DFT results

hydroxylated m-ZrO2(-111) with 4.5 bridging OH/nm², bis(ethylcyclopentadienyl)ruthenium adsorbed on a full inhibitor layer of ethanol (bound by EtOH + OH* → C2H5O* + H2O; 4.5 per nm²), less one molecule per cell,, cell footprint 1.33 nm² by rev-vdW-DF2//r²SCAN+rVV10 (remark: not checked against measurements) => ΔE_ads for the molecularly adsorbed state (negative = stable) -0.73 eV
aluminium oxide, Al PKA, corundum-type, single 27.1 eV recoil event in a cell of 190 atoms at 0 K, primary knock-on atom bonded to 6 O, launched ~3° off [0001] and 46° off the vector to a bonded neighbour, aimed to miss the Al atom 2.6 Å ahead by 0.1 Å by r2SCAN meta-GGA (remark: not checked against measurements) => trajectory maximum of E_pot − E_pot(perfect crystal) 17.12 eV
binding of I⁻ to [Co(H2O)6]²⁺ in aqueous solution to form [CoI(H2O)5]⁺ and H2O by r²SCAN-D4/SMD//B3LYP-D4 with 12 explicit outer waters (remark: the same calculation in ωB97M-V/SMD missed its lab check; the method's mean absolute error on like measurements is 1.9 log units) => log stability constant (log₁₀ K) at 25 °C -0.9
a-In–Ga–Zn–O with cation ratio In:Ga:Zn = 1:4:1, O atom (bonded to 2 In, 1 Ga and 1 Zn; 3.58 Å from the defect) at an O vacancy holding one H (charge -1; as H on metal; the missing O was bonded to 1 In and 2 Ga; nearest metals Ga at 1.4 Å, In at 1.9 Å, Ga at 2.1 Å, In at 3.4 Å and Ga at 3.5 Å) by r2SCAN meta-GGA (remark: such values missed their lab check; a learned potential made the glass; metals trap two of the electrons, and in HSE06 such forms are almost never as stable as charge +1) => oxygen-17 quadrupolar coupling C_Q -3.66 MHz, electric-field-gradient (EFG) asymmetry η 0.37
N_O defect in a-In-Ga-Zn-O with a cation ratio of In:Ga:Zn = 2:3:1, at an O site originally bonded to Ga at 1.86 Å, In at 2.05 Å, Ga at 2.23 Å, Fermi level at the conduction band minimum, against ½N2 and ½O2 by HSE06 hybrid DFT (remark: a learned potential made the glass; not checked against measurements, and a related check on crystals missed; one site in one model; may include the glass's own relaxation) => energy of formation for charge state +1 5.11 eV, energy of formation for charge state -1 3.37 eV
Sn(NMe2)4 adsorbed on bare TiN(100), intact molecule, surface coverage 0.86 nm^-2 by rev-vdW-DF2 (remark: at best metastable, as a reacted form is lower in r2SCAN+rVV10) => minimum N-Ti distance between adsorbate N and surface Ti 2.54 Å
step with initial state cyclo[C(CH3)(O)CHCHCHCHCH]* and final state CH3C(O)CHCHCHCHCH* on Mo (110) by r²SCAN+rVV10//rev-vdW-DF2 (remark: the same calculation in rev-vdW-DF2 missed its lab check) => reaction barrier measured from the adsorbed reactant 0.45 eV
AlMe2Cl adsorbed on the bare Ag(111) surface, intact molecule, surface coverage 0.87 nm^-2 by r²SCAN+rVV10 => minimum Al-Ag distance between adsorbate Al and surface Ag 2.86 Å, minimum Cl-Ag distance between adsorbate Cl and surface Ag 2.70 Å, largest Δd(Al-Cl) on adsorption 0.104 Å, largest Δd(Al-C) on adsorption 0.032 Å
L12 Al3Li(111) under a thin melt-quenched Al2O3 layer, surface cell of 111 Å², layer of 50 atoms/nm², ensemble average over 2 samples by PBEsol + Boltzmann transport (remark: the same calculation in r2SCAN missed its lab check on pure metals; a learned potential made the layer) => 1 − p, with p the Fuchs specularity parameter (0 for specular reflection) 0.895, (ρ_film − ρ0)·t/2 for a thick film with two identical surfaces 12.66 μΩ cm nm
gas-phase dissociative electron attachment e⁻ + Bi(OtBu) → Bi⁻ + OtBu by PBE0-D3(BJ)//ωB97X-D3(BJ) (remark: not checked against measurements) => thermochemical threshold at 0 K 1.12 eV
isolated neutral Cu–La atom pair, lowest-energy electronic solution found, vs. two non-interacting atoms by scalar-relativistic ωB97M-V (remark: not checked against measurements) => pair interaction energy at an interatomic distance of 1.3 Å 38.00 eV, pair interaction energy at an interatomic distance of 1.4 Å 24.02 eV, pair interaction energy at an interatomic distance of 1.5 Å 14.98 eV, pair interaction energy at an interatomic distance of 1.6 Å 9.146 eV, pair interaction energy at an interatomic distance of 1.8 Å 2.965 eV, pair interaction energy at an interatomic distance of 2 Å 0.377 eV
Gd-substituted wurtzite Al0.75Sc0.25N (2.08% cation-site substitution), no applied stress, one quasirandom Al35Sc12GdN48 supercell, single-domain homogeneous reversal by way of the h-BN-type structure by r²SCAN+rVV10 (remark: 4f levels left out) => VTS per cation 21.69 Å^3, transition-state c/a ratio 1.287, calculated band-gap energy (at the transition state) 2.2 eV
gaseous RuOF3, name: trifluorooxoruthenium by ωB97M-V without VV10//ωB97X-D3(BJ) => net dipole moment 2.42 D
amorphous ternary oxide containing gallium and zinc in a mole ratio of 2 to 1, Ga atom (bonded to 4 O at 1.81 to 1.92 Å), defect-free, melt-quenched sample 2 by HSE06 on r²SCAN geometries (remark: such values missed their lab check; a learned potential made the glass) => ⁷¹Ga quadrupolar coupling constant C_Q 12.1 MHz
elemental silicon, interstitial technetium atom (Tc_i), charge 0, spin 1/2, about D2d symmetry, nucleus: Si with 4 Si at 2.35 to 2.39 Å and 1 Tc at 2.74 Å, 2.74 Å from the atom with the most spin, mean of 4 alike by PBEsol on HSE06 geometries (remark: not a gapped ground state in this method; sensitive to the k-mesh; the isotropic part lacks core polarization) => Fermi-contact hyperfine coupling a for silicon-29 5.56 MHz, axial component b of the ²⁹Si hyperfine tensor (A∥ = a + 2b) -0.04 MHz
a-Si:H supercell of composition H12Si108 (hydrogen atomic fraction 10%), reaction Si-Si + H2 → Si-H + H-Si of one molecule with one Si-Si bond, at one 2.43 Å bond picked for a low product, with the attacked Si bonded to 4 Si, and the leaving Si to 4 Si at angles of 62°, 91° and 119° to the bond by r²SCAN on r²SCAN+rVV10 geometries (remark: barely checked against measurements; a learned potential made the glass; probably about 0.2 eV too low, to judge by coupled cluster on molecules; the highest of 2 saddles; a higher saddle may lie on the way) => E_act with respect to the molecule's most favorable state next to the bond 1.15 eV
amorphous InGaZnO4, Ga atom (bonded to 4 O; 2.50 Å from the defect) at an O vacancy (charge +2; the missing O was bonded to 1 Ga and 2 Zn; nearest metals Zn at 2.2 Å, Ga at 2.5 Å, Zn at 2.8 Å, Ga at 3.1 Å and Ga at 3.5 Å) by r2SCAN meta-GGA (remark: such values missed their lab check; a learned potential made the glass) => ⁷¹Ga quadrupolar coupling constant C_Q 22.4 MHz, electric-field-gradient (EFG) asymmetry η 0.89
gas-phase dissociative ionization e⁻ + Ru(CO)3(PMe3) → Ru(CO)3 + PMe3⁺ + 2 e⁻ by B2GP-PLYP-D3(BJ)//ωB97X-D3(BJ) (remark: not checked against measurements) => thermochemical threshold at 0 K 10.11 eV
gas-phase reaction Cu(acac)(C2Me2) → Cu(acac) + butyne, C2Me2: 2-butyne, acac: acetylacetonato, butyne: 2-butyne by a collision-limit estimate on ωB97M-V//PBE0-D3(BJ) (remark: not checked against measurements) => upper-bound log10 k(p→∞) at 200 °C, with k in s⁻¹ 2.3, upper-bound log10 k(p→∞) at 300 °C, with k in s⁻¹ 5.2, upper-bound log10 k(p→∞) at 400 °C, with k in s⁻¹ 7.2
aqueous conversion of [BiCl2(OH)(H2O)2] (distorted square pyramidal, singlet) to [BiCl2(OH)(H2O)] (seesaw, singlet), H₂O(l) used to balance the equation by LC-ωPBE-D3(BJ)/SMD//B3LYP-D4 with no outer waters (remark: not checked against measurements) => standard-state Gibbs free energy change (25 °C) -7.9 kJ/mol
gaseous (CF3)2CCH by ωB97M-V//ωB97X-D3(BJ) (remark: not checked against measurements) => adiabatic electron affinity 2.44 eV
SiO2 film on the Si(001) substrate, O atom (bonded to 2 Si at 1.63 Å with an angle of 128°; 3.2 Å from the defect's centre; 2.1 Å into the amorphous SiO2 from the interface) at an O dangling bond (backed by one Si) with Cl in place of the O (charge 0; 4.0 Å into the amorphous SiO2 from the interface) in a stack by r²SCAN ΔSCF on HSE06 geometries (remark: atoms' shifts narrowly missed their lab check; one small model of the interface) => ΔEB(O 1s) relative to the same atom in the defect-free system -0.29 eV
gas-phase reaction Ga(iPr-amd) + H2O → Ga(OH) + HiPr-amd, iPr-amd: N,N'-diisopropylacetamidinato by transition-state theory on ωB97M(2)//PBE0-D3(BJ) (remark: not checked against measurements; the saddle lies below the separated products; the reactants first form a complex; the barrier from the reactants' complex may be much higher) => decadic logarithm of the rate per molecule (s⁻¹) at T = 200 °C with 100 Pa of the co-reactant 2.5, decadic logarithm of the rate per molecule (s⁻¹) at T = 300 °C with 100 Pa of the co-reactant 2.3, decadic logarithm of the rate per molecule (s⁻¹) at T = 400 °C with 100 Pa of the co-reactant 2.2
[Ce(C3H2O4)(H2O)8]⁺(aq), tricapped trigonal prismatic, doublet, ligand bound by 1 carboxyl O; ligand, in any protonation state: malonate by B3LYP-D4/C-PCM with 12 explicit outer waters => average Ce–O(carboxyl) bond length 2.431 Å, average Ce–OH₂ bond length 2.647 Å, no. of H-bonds donated to outer H₂O 10, no. of H-bonds accepted from outer H₂O 9
otherwise H-saturated Ge(110) surface, band of the bend of H bonded to Ge and Si (the lower in wavenumber of 2 such; one mode per cell) at the reacting site after the step SiH3* → SiH* + H2(g) (at two bonded surface atoms (Ge-SiH3 and Ge-H)), cell covering 1.4 square nanometres by rev-vdW-DF2 (remark: the product may have lower forms) => harmonic vibrational wavenumber ν̃ 641 cm⁻¹
alpha-quartz silicon(IV) oxide, carbon replacing oxygen (C_O), C1-symmetric defect with net charge -2 by PBEsol at r²SCAN's lattice => average distance between the defect C atom and 3 neighboring Si atoms 1.766 Å
gaseous FeBr(CO)4, name: bromotetracarbonyliron by ωB97M-V//ωB97X-D3(BJ) (remark: a ground state's spin is unsure) => E(cation, optimized) − E(cation, neutral geometry) -0.27 eV
polar orthorhombic Hf0.5Zr0.5O2 (space group 29) with cation-site Sr at 3.12% and compensating O vacancies on 1.56% of the O sublattice, (111) thin film under +3% epitaxial strain, equal biaxial, one Zr16Hf15SrO63 SQS supercell, single-domain, Cartesian 1 along the longest lattice vector of the polar cell, 3 along +P with fluorite as the zero of polarization by r²SCAN+rVV10 (remark: not checked against measurements) => elastic constant C11 229 GPa, elastic constant C22 350 GPa, elastic constant C33 357 GPa, elastic constant C23 103 GPa, elastic constant C13 59 GPa, elastic constant C12 84 GPa
breaking of the Ga-O bond in [Ga(OH)3-OSi(OH)3]⁻ (a model cluster for gallium silicate) by HCl in aqueous solution, extra explicit H2O: 3, etchant: 1 mol/L, preassociated, pathway: metal binds incoming ligand first by LC-ωPBE-D3(BJ)/SMD//B3LYP-D4 (remark: this method missed its lab check; includes the metal's uptake of water; the metal may hold too few waters; forms with a further bridge, which can be much lower, were left out) => Gibbs free energy of association of the separated reactants into the reactant complex at 25 °C -33.3 kJ/mol, free energy at 25 °C of the intermediate with the bond unbroken and a new non-aqua ligand on the metal centre, relative to the isolated reactants -46.1 kJ/mol, Gibbs free energy of TS2 (Ga–O bond cleavage with H transfer) relative to the separated reactants at 25 °C -0.7 kJ/mol, G(product complex) − G(separated reactants) at 25 °C -33.2 kJ/mol
6R-calcium disilicide, r²SCAN geometry by r2SCAN meta-GGA => ρ₀λ product along a (constant mean free path approximation) 37.6 ×10⁻¹⁶ Ω m², ρ₀λ product along c (constant mean free path approximation) 78.0 ×10⁻¹⁶ Ω m², product of bulk resistivity and electron mean free path ρ0λ (constant λ, conductivity averaged over directions) 45.5 ×10⁻¹⁶ Ω m²
a-In–Ga–Zn–O with cation ratio In:Ga:Zn = 5:1:3, In atom (with a share of the trapped electrons; neighbours O at 2.11, 2.20, 2.20, 2.22 and 2.49 Å; nearest metal In at 2.84 Å; 2.12 Å from the defect) at an O vacancy (charge 0; the missing O was bonded to 3 In and 1 Ga; nearest metals In at 2.0 Å, In at 2.1 Å, In at 2.3 Å, Ga at 2.6 Å and In at 3.5 Å) by r2SCAN meta-GGA (remark: a learned potential made the glass; it may ionize in a larger cell) => change in s-orbital occupation in the atomic sphere relative to the same atom in the defect-free structure 0.06
γ-TiAl(110) (Al termination) with a NH3 adlayer, 1.37 nm² of surface per periodic cell by harmonic free energies on r²SCAN+rVV10//rev-vdW-DF2 (remark: not checked against measurements; rough, and ignores reactions) => θeq(200 °C, 10 Pa NH3) 0.0 per nm², θeq(300 °C, 10 Pa NH3) 0.0 per nm², θeq(400 °C, 10 Pa NH3) 0.0 per nm²